DFT results

DFT (r2SCAN) run on AlCuTi4N2 (P-6m2, No. 187) finished: mean Bader basin volume (Ti) = 9.9 Å³, mean Bader basin volume (Cu) = 19.1 Å³, mean Bader basin volume (Al) = 20.7 Å³, mean Bader basin volume (N) = 11.1 Å³
DFT (r2SCAN) run on Nb2CuSrO6F (I-4m2, No. 119) finished: mean Bader basin volume (Sr) = 15.2 Å³, mean Bader basin volume (Cu) = 13.8 Å³, mean Bader basin volume (Nb) = 9.7 Å³, mean Bader basin volume (O) = 14.3 Å³, mean Bader basin volume (F) = 11.3 Å³
r2SCAN+rVV10 run on C4H6N11NaO2 (C2/c, No. 15) finished: mean Bader basin volume (Na) = 9.5 Å³, mean Bader basin volume (C) = 6.6 Å³, mean Bader basin volume (O) = 21.7 Å³, mean Bader basin volume (N) = 13.2 Å³, mean Bader basin volume (H) = 3.1 Å³
r2SCAN+rVV10 run on ZnCl2 (I-42d, No. 122) finished: mean Bader basin volume (Zn) = 12.4 Å³, mean Bader basin volume (Cl) = 29.8 Å³
r2SCAN+U run on Ca2TiReO6 (P21/m) finished: mean Bader basin volume (Ca) = 11.3 Å³, mean Bader basin volume (Ti) = 6.8 Å³, mean Bader basin volume (Re) = 11.0 Å³, mean Bader basin volume (O) = 12.3 Å³
DFT (r2SCAN) run on Ni6W6C (Fd-3m, No. 227) finished: mean Bader basin volume (W) = 14.3 Å³, mean Bader basin volume (Ni) = 10.6 Å³, mean Bader basin volume (C) = 9.8 Å³
DFT (r2SCAN) run on Ga3Sr3Ge2SbO14 (P321, No. 150) finished: mean Bader basin volume (Sr) = 17.2 Å³, mean Bader basin volume (Ga) = 8.2 Å³, mean Bader basin volume (Ge) = 8.2 Å³, mean Bader basin volume (Sb) = 8.9 Å³, mean Bader basin volume (O) = 15.0 Å³
r2SCAN+rVV10 run on InBiFr2I6 (Fm-3m, No. 225) finished: mean Bader basin volume (Fr) = 51.0 Å³, mean Bader basin volume (Bi) = 24.8 Å³, mean Bader basin volume (In) = 24.8 Å³, mean Bader basin volume (I) = 53.9 Å³
DFT (r2SCAN) run on GaNiY2Ge5 (Amm2, No. 38) finished: mean Bader basin volume (Y) = 15.5 Å³, mean Bader basin volume (Ni) = 15.0 Å³, mean Bader basin volume (Ga) = 16.0 Å³, mean Bader basin volume (Ge) = 22.2 Å³
DFT (r2SCAN) run on RhCo2Mo (Cmcm, No. 63) finished: mean Bader basin volume (Mo) = 12.9 Å³, mean Bader basin volume (Co) = 10.9 Å³, mean Bader basin volume (Rh) = 15.3 Å³
DFT (r2SCAN) run on Sr2Cu3Zn (Fmmm) finished: mean Bader basin volume (Sr) = 20.3 Å³, mean Bader basin volume (Cu) = 24.1 Å³, mean Bader basin volume (Zn) = 24.4 Å³
DFT (r2SCAN) run on Th3N4 (R-3m) finished: mean Bader basin volume (Th) = 19.2 Å³, mean Bader basin volume (N) = 15.3 Å³
DFT (r2SCAN) run on Sr2PbSi3O9 (P-1) finished: mean Bader basin volume (Sr) = 16.9 Å³, mean Bader basin volume (Pb) = 24.9 Å³, mean Bader basin volume (Si) = 2.8 Å³, mean Bader basin volume (O) = 16.7 Å³
DFT (r2SCAN) run on Cu3Mg2Sc (P4/mmm, No. 123) finished: mean Bader basin volume (Sc) = 11.3 Å³, mean Bader basin volume (Mg) = 6.0 Å³, mean Bader basin volume (Cu) = 24.0 Å³
DFT (r2SCAN) run on Cu2SrSb2 (C2/m, No. 12) finished: mean Bader basin volume (Sr) = 19.7 Å³, mean Bader basin volume (Cu) = 16.3 Å³, mean Bader basin volume (Sb) = 30.6 Å³
DFT (r2SCAN) run on Zn10MgLa (Pmmm, No. 47) finished: mean Bader basin volume (La) = 22.4 Å³, mean Bader basin volume (Mg) = 7.8 Å³, mean Bader basin volume (Zn) = 17.3 Å³
r2SCAN+U run on CrIn2SbO8 (Cmmm, No. 65) finished: mean Bader basin volume (In) = 11.1 Å³, mean Bader basin volume (Cr) = 6.6 Å³, mean Bader basin volume (Sb) = 9.3 Å³, mean Bader basin volume (O) = 12.7 Å³
DFT (r2SCAN) run on Mn2TiAl (P4/mmm) finished: mean Bader basin volume (Mn) = 16.9 Å³, mean Bader basin volume (Ti) = 11.1 Å³, mean Bader basin volume (Al) = 14.0 Å³
DFT (r2SCAN) run on ZrMg7 (P-6m2, No. 187) finished: mean Bader basin volume (Mg) = 14.3 Å³, mean Bader basin volume (Zr) = 74.4 Å³
r2SCAN+rVV10 run on C10H23N2O2PS2 (P-1, No. 2) finished: mean Bader basin volume (C) = 8.8 Å³, mean Bader basin volume (H) = 6.9 Å³, mean Bader basin volume (P) = 4.5 Å³, mean Bader basin volume (O) = 14.3 Å³, mean Bader basin volume (N) = 13.4 Å³, mean Bader basin volume (S) = 33.7 Å³
DFT (r2SCAN) run on Ba2Zn2P2O11Te (P21/c, No. 14) finished: mean Bader basin volume (Ba) = 24.4 Å³, mean Bader basin volume (Zn) = 10.6 Å³, mean Bader basin volume (P) = 2.8 Å³, mean Bader basin volume (Te) = 18.5 Å³, mean Bader basin volume (O) = 15.8 Å³
DFT (r2SCAN) run on Ga6FeY4Ge6 (Im-3m, No. 229) finished: mean Bader basin volume (Y) = 15.3 Å³, mean Bader basin volume (Fe) = 13.6 Å³, mean Bader basin volume (Ga) = 18.6 Å³, mean Bader basin volume (Ge) = 21.9 Å³
DFT (r2SCAN) run on Ga2ZnRuSc4 (R-3m, No. 166) finished: mean Bader basin volume (Sc) = 11.4 Å³, mean Bader basin volume (Ru) = 27.0 Å³, mean Bader basin volume (Zn) = 22.4 Å³, mean Bader basin volume (Ga) = 23.9 Å³
DFT (r2SCAN) run on GaCo2Zr6 (Immm, No. 71) finished: mean Bader basin volume (Zr) = 18.4 Å³, mean Bader basin volume (Co) = 20.0 Å³, mean Bader basin volume (Ga) = 25.7 Å³